Computed values

Calculations on RhCuTe4 in P2/m, monoclinic (+1.6% [100] uniaxial strain, lateral dimensions fixed) with MS-B86bl yield a calculated electronic band gap of 0.00 eV.
With MS-B86bl, we obtain for In2SnI4 in C2/m, monoclinic (P = 2 GPa) a calculated electronic band gap of 0.72 eV.
Calculations on Sn2SiS2Se4 in P3m1, trigonal with HISS yield a calculated electronic band gap of 1.03 eV.
With rMS-RPBEl, we obtain for V10CuAg in C2/m, monoclinic a calculated electronic band gap of 0.00 eV.
Calculations on FeNi3Al4 in P4/mmm, tetragonal ((100) plane strained biaxially by +2.4%) with PBEsol yield a calculated electronic band gap of 0.00 eV.
Calculations on ZnYSn2 in I4/mmm, tetragonal with rev-vdW-DF2 yield a calculated electronic band gap of 0.00 eV.
Calculations on BaMgTe2 in R3m, rhombohedral with rev-vdW-DF2 yield a calculated electronic band gap of 1.37 eV.
Calculations on La2Zn2Al4SiGe in Amm2 with r²SCAN yield a calculated electronic band gap of 0.00 eV.
With HISS, we obtain for FeCu4S4 in I-42m, tetragonal (uniaxial strain ε = +3% along [001]) a calculated electronic band gap of 0.00 eV.
With HSE06, we obtain for VO2F in Imma, orthorhombic a calculated electronic band gap of 1.42 eV.
Calculations on Nb2GaC MAX phase in P63/mmc, hexagonal with HSE06 yield a calculated electronic band gap of 0.00 eV.
With r2SCAN+SOC, we obtain for Ta3Cu2 in I4/mmm a calculated electronic band gap of 0.00 eV.